DFT results

O vacancy occupied by a single H atom in amorphous In-Ga-Zn-O (In:Ga:Zn = 3:2:1), site-averaged value by HISS + transition-state theory with r²SCAN prefactors (remark: a learned potential made the glass; not checked against measurements; in r2SCAN it would probably ionise first at some sites) → log10 hopping rate [s⁻¹], easiest (lowest-Ea) H hop among metals, charge +1, 100 °C -9.1, log10 hopping rate [s⁻¹], easiest (lowest-Ea) H hop among metals, charge +1, 250 °C -2.7, log10 hopping rate [s⁻¹], easiest (lowest-Ea) H hop among metals, charge +1, 400 °C 0.3
an O vacancy holding one H in amorphous InGaZnO4, mean over sites by HSE06 (relaxed in HSE06) + transition-state theory with r²SCAN prefactors (remark: a learned potential made the glass; not checked against measurements; in r2SCAN it would probably ionise first at some sites) → log10 hopping rate [s⁻¹], easiest (lowest-Ea) H hop among metals, charge +1, 100 °C -12.0, log10 hopping rate [s⁻¹], easiest (lowest-Ea) H hop among metals, charge +1, 250 °C -4.8, log10 hopping rate [s⁻¹], easiest (lowest-Ea) H hop among metals, charge +1, 400 °C -0.7
O vacancy holding two H in amorphous Ga-Zn oxide (Ga:Zn = 1:5), site-averaged value by HSE06 (relaxed in HSE06) + transition-state theory with r²SCAN prefactors (remark: a learned potential made the glass; not checked against measurements) → log10 of the lowest-barrier hop rate per second, two H on metals → one H on metal + hydroxyl, charge 0, 100 °C -11.5, log10 of the lowest-barrier hop rate per second, two H on metals → one H on metal + hydroxyl, charge 0, 250 °C -4.5, log10 of the lowest-barrier hop rate per second, two H on metals → one H on metal + hydroxyl, charge 0, 400 °C -0.5
an O vacancy holding two H in amorphous In-Ga-Zn oxide (In:Ga:Zn = 1:1:2), mean over sites by HISS + transition-state theory with r²SCAN prefactors (remark: a learned potential made the glass; not checked against measurements; in r2SCAN it would probably ionise first at some sites) → log10 hopping rate [s⁻¹], easiest (lowest-Ea) H hop among metals, charge 0, 100 °C -0.3, log10 hopping rate [s⁻¹], easiest (lowest-Ea) H hop among metals, charge 0, 250 °C 3.6, log10 hopping rate [s⁻¹], easiest (lowest-Ea) H hop among metals, charge 0, 400 °C 5.8
V_O defect in amorphous In-Zn oxide, In/Zn = 1/3, site-averaged value by DD-PBE0 + transition-state theory with r²SCAN prefactors (remark: a learned potential made the glass; not checked against measurements; only 14 of 28 sites gave a value; in r2SCAN it would probably ionise first at most sites; a larger cell would probably lower r2SCAN's barrier at most sites) → base-10 logarithm of the transition-state-theory rate (per second) for the lowest-barrier vacancy hop, q = 0, 100 °C -6.5, base-10 logarithm of the transition-state-theory rate (per second) for the lowest-barrier vacancy hop, q = 0, 250 °C -0.7, base-10 logarithm of the transition-state-theory rate (per second) for the lowest-barrier vacancy hop, q = 0, 400 °C 2.4
O vacancy occupied by a single H atom in amorphous In-Ga-Zn-O (In:Ga:Zn = 4:2:3), site-averaged value by HISS + transition-state theory with r²SCAN prefactors (remark: a learned potential made the glass; not checked against measurements; in r2SCAN it would probably ionise first at some sites) → log10 rate constant (s⁻¹) at 100 °C for transfer of H from metal to oxygen forming OH, lowest-barrier path, charge state +1 -5.0, log10 rate constant (s⁻¹) at 250 °C for transfer of H from metal to oxygen forming OH, lowest-barrier path, charge state +1 0.2, log10 rate constant (s⁻¹) at 400 °C for transfer of H from metal to oxygen forming OH, lowest-barrier path, charge state +1 3.2